Calculated properties

Within HISS, orthorhombic lanthanum yttrium iridium oxide LaY2IrO7 in No. 63 (remark: doubtful: it includes the strain energy of another functional's geometry) is found to have a mixing energy relative to La3IrO7 and Y3IrO7 in the Cmcm structure of -29.80 meV/atom. Within r²SCAN, the monoclinic potassium lithium zinc telluride KLiZnTe2 (100) surface in No. 12 (6.0 Å thick layer) is found to have an E_surf of 0.3 J/m². Within GGA-PBEsol, the neutral Ru(Al) defect (site 3 of 6) in orthorhombic WRuCu2Al6 intermetallic in No. 38 (30-atom supercell, referenced to the pure elements) is found to have an energy of formation of -0.5 eV. The Ge(Al) defect (site 4 of 4) in orthorhombic Pt2AgCuAl4 intermetallic in No. 25 (on 1 of 16 sublattice sites) was studied in r²SCAN, where its unit-cell edge length a equals 3.844 Å, its b equals 3.900 Å, its length of lattice vector c equals 7.929 Å, its mean dopant-site bond length (CN = 12) equals 2.788 Å and its ΔV_atom/V_atom equals 0.639 %. Within HSE03, the (100) surface of SrCu2SiS4 in I-42m (12.3 Å film) is found to have an E_vac − E_CBM of 3.1 eV. Within DFT-LDA, the Mg(Ag) defect (4-fold site) in tetragonal Ag6GeO8S in No. 141 (on 1 of 12 sublattice sites) (remark: doubtful: it includes the strain energy of another functional's geometry) is found to have a ΔE_sub of -3.8 eV. Within GGA-PBEsol, the (110) surface plane of tetragonal TaIr4Al5 intermetallic in No. 123 (8.3 Å thick layer) is found to have an E_surf of 2.2 J/m². The neutral S(Se) defect (site 1 of 2) in monoclinic Pb7S4Se3 in No. 12 (42-atom supercell, referenced to the pure elements) was studied in DFT-LDA, where its energy of formation equals -0.2 eV. The neutral Vac(Mg) defect (10-fold site) in triclinic Mg10LaPd2 intermetallic in No. 2 (calculated in a cell of 26 atoms) was studied in HSE, where its DOS within ~0.4 eV of EF equals 0.461 states/eV per atom. Within AM05, the neutral O(i) defect in triclinic gold tin antimonide AuSn3Sb in No. 1 (calculated in a cell of 30 atoms) is found to have a DOS within ~0.4 eV of EF of 0.432 states/eV per atom. tetragonal tin selenide Sn4Se5 in No. 87 was studied in MS-B86bl, where its DOS within ~0.4 eV of EF equals 0.442 states/eV per atom. The neutral Ge(Ca) defect in tetragonal calcium copper zinc germanide Ca2Cu4ZnGe3 in No. 115 (calculated in a cell of 30 atoms) was studied in r²SCAN, where its DOS within ~0.4 eV of EF equals 0.376 states/eV per atom. The Hg(In) defect in rhombohedral ordered In0.5Ga0.5P in No. 166 (on 1 of 8 sublattice sites) was studied in r²SCAN, where its ΔE_sub equals 0.9 eV. the orthorhombic Ga2InP2Sb (010) surface in No. 44 (8.2 Å thick layer) was studied in optB88-vdW, where its ionization potential (IP) equals 4.4 eV. Within HSE, the (110) surface of Ir4Rh in I4/m (8.5 Å film) (remark: doubtful: it includes the strain energy of another functional's geometry) is found to have an E_surf of 3.6 J/m². hexagonal YRhZn intermetallic in No. 189 was studied in GGA-PBEsol, where its lowest ω_opt(Γ) (< 0 if imaginary) equals 89.73 cm-1. Within PBEsol+DMFT, cubic Y2RhPd intermetallic in No. 225 is found to have a maximum long-time d-shell magnetic moment in the paramagnetic phase of 0.058 μ_B, a largest instantaneous d-shell moment m_inst of 1.177 μ_B and a ratio of the quasiparticle effective mass to the band mass of 1.037. Within rev-vdW-DF2, the tetragonal rhodium silicide Rh3Si (101) surface in No. 140 (6.5 Å thick layer) is found to have a DOS within ~0.2 eV of EF of 1.069 states/eV per atom. Within HSE, the cubic strontium platinum germanide SrPtGe (001) surface in No. 198 (9.9 Å thick layer) is found to have a DOS within ~0.2 eV of EF of 0.345 states/eV per atom. Within GGA-PBEsol, the Ta(Hf) defect in tetragonal ordered Hf0.5Zr0.5O2 in No. 115 (25% Ta-doped, under +1.2% (001) epitaxial strain) (remark: doubtful: the moment doesn't fit the electron count, so bands are partly filled on this k-mesh) is found to have a net magnetic moment of the simulation cell (spin only) of 0.656 μ_B and a largest on-site spin moment of 0.461 μ_B. Within MACE-MPA-0 (machine-learned potential), the (110) surface of K2YO6I in Fm-3m (11.6 Å film) is found to have an E_surf of 1.1 J/m². Within GGA-PBEsol, the tetragonal iron nickel arsenide Fe2NiAs (100) surface in No. 139 (5.2 Å thick layer) is found to have a vacuum work function of 4.5 eV. the monoclinic iron platinum (100) surface in No. 12 (4.3 Å thick layer) was studied in CHGNet 0.3.0 (machine-learned potential), where its E_surf equals 0.8 J/m². Within PET-OMat-S (machine-learned potential), the Ga(Zn) defect (site 1 of 3) in tetragonal YbZn11 intermetallic in No. 141 (on 1 of 22 sublattice sites) is found to have a ΔE_sub of 0.2 eV.